Computed values

When MgO (space group Fm-3m) ((110)[001] shear loading, all other σij = 0) is calculated with DFT (r2SCAN), the linear-elastic shear modulus is 159 GPa.
We ran DFT (r2SCAN) on W (space group Im-3m) (in shear on (110) along [1-10], other stresses relaxed) and found that its linear-elastic shear modulus is 183 GPa.
We ran DFT (r2SCAN) on CdTe (space group F-43m) ((111)[1-10] shear loading, all other σij = 0) and found that its linear-elastic shear modulus is 10.5 GPa.
We ran DFT (r2SCAN) on CoSi2 (space group Fm-3m) (fluorite, sheared on the (001) plane in the [110] direction, all other stresses relaxed to zero) and found that its linear-elastic shear modulus is 104 GPa.
When BN (space group F-43m) ((111)[1-10] shear loading, all other σij = 0) is calculated with DFT (r2SCAN), the linear-elastic shear modulus is 361 GPa.
We ran DFT (r2SCAN) on Ga2O3 (space group C2/m) (β-Ga2O3 structure, b < c < a, β = 104°, (100)[010] shear, other stress components relaxed) and found that its linear-elastic shear modulus is 104 GPa.
When ZrB2 (space group P6/mmm) (AlB2 prototype, fully relaxed shear in the (11-22)[11-2-3] slip system) is calculated with DFT (r2SCAN), the linear-elastic shear modulus is 188 GPa.